Computed values

HISS run on TaW3Mo4 (Pmmm) (remark: doubtful) finished: electronic density of states near the Fermi level (within about 0.2 eV) = 0.383 states/eV per atom
HISS run on NiAuBi3 (P2_1/m), [010], [001] shear strain component = +2.25% finished: electronic density of states near the Fermi level (within about 0.2 eV) = 0.348 states/eV per atom, total energy per atom referenced to zero strain = 0.367 meV per atom, shear stress = 0.235 GPa
DFT-PBEsol run on ZrFeRhGa (F-43m), at 12 GPa finished: electronic density of states near the Fermi level (within about 0.2 eV) = 0.140 states/eV per atom
DFT-HSE06 run on TaW2MoP4 (Pmm2) finished: electronic density of states near the Fermi level (within about 0.2 eV) = 0.369 states/eV per atom